Simulation summary

GaAl2P3 (P3m1), (11-20) surface, 3.9 Å film by revPBE (remark: doubtful: it includes the strain energy of another functional's geometry) → surface energy 0.62 J/m^2
rhombohedral In2GaAl2As5 (11-20) (R3m, #160), 6.2 Å film by PBE+D3(BJ) (remark: doubtful: it includes the strain energy of another functional's geometry) → surface energy 0.82 J/m^2
cubic lithium sulfide (110), 10.1 Å film by LDA (VWN) (remark: doubtful: it includes the strain energy of another functional's geometry) → surface energy 0.64 J/m^2
L10 FeNi (110) (P4/mmm, #123), 7.0 Å film by r2SCAN (remark: doubtful: it includes the strain energy of another functional's geometry) → surface energy 2.60 J/m^2
NbAs (I41md), (110) surface, 7.3 Å film by optB88-vdW (remark: doubtful: it includes the strain energy of another functional's geometry) → surface energy 1.95 J/m^2
trigonal HfTa2O6 (10-10) (P-3m1, #164), 6.3 Å film by r2SCAN (remark: doubtful: it includes the strain energy of another functional's geometry) → surface energy 0.72 J/m^2
tetragonal Fe2Co3 (001) (I4/mmm, #139), 14.2 Å film by PW91 (remark: doubtful: it includes the strain energy of another functional's geometry) → surface energy 2.63 J/m^2
hexagonal Co2AsI (11-20) (P-6m2, #187), 10.8 Å film by BLYP (remark: doubtful: it includes the strain energy of another functional's geometry) → surface energy 0.03 J/m^2
vacancy-ordered double perovskite Rb2WCl6 (111) (Fm-3m, #225), 11.4 Å film by PBE (remark: doubtful: it includes the strain energy of another functional's geometry) → surface energy 0.10 J/m^2
HgZnTe2 (R3m), (11-20) surface, 4.4 Å film by LDA → surface energy 0.26 J/m^2
wurtzite magnesium telluride (11-20), 9.1 Å film by PET-OMAD-S (machine-learned potential) → surface energy 0.31 J/m^2
ZrWN2O2 (Pc), (010) surface, 5.1 Å film by PBE → surface energy 0.23 J/m^2
zincblende aluminum arsenide (110), 10.1 Å film by LDA (remark: doubtful: it includes the strain energy of another functional's geometry) → surface energy 0.89 J/m^2
tetragonal HfSnO4 (110) (I4_1md, #109), 9.6 Å film by MACE-MPA-0 (machine-learned potential) → surface energy 1.10 J/m^2
orthorhombic RuVO4 (010) (Cmmm, #65), 6.6 Å film by PBEsol → surface energy 0.70 J/m^2
rhombohedral NiAgAl2 (11-20) (R3m, #160), 4.3 Å film by PBE → surface energy 1.14 J/m^2
trigonal Cd2Hg2SeTe3 (11-20) (P3m1, #156), 11.3 Å film by PET-OMat-S (machine-learned potential) → surface energy 0.11 J/m^2
cubic cuprous oxide (111) (Pn-3m, #224), 7.4 Å film by rigid-ion Morse (force field) → surface energy 0.73 J/m^2
tetragonal LiBGeO4 (100) (I-4, #82), 4.5 Å film by r2SCAN → surface energy 1.54 J/m^2
Ni2GaBi (Pmn21), (100) surface, 4.0 Å film by vdW-DF-C09 (remark: doubtful: it includes the strain energy of another functional's geometry) → surface energy 1.55 J/m^2
trigonal CdZnS2 (11-20) (P3m1, #156), 3.9 Å film by PET-MAD-S 1.6+D3(BJ) (machine-learned potential) → surface energy 0.48 J/m^2
Sn2SiC (R3m), (11-20) surface, 5.8 Å film by PET-OMat-S (machine-learned potential) → surface energy 0.61 J/m^2
ε-dititanium nitride (100), 9.9 Å film by SevenNet-0 (machine-learned potential) → surface energy 2.46 J/m^2
orthorhombic NbWO4 (010) (Cmmm, #65), 10.7 Å film by PBE → surface energy 1.15 J/m^2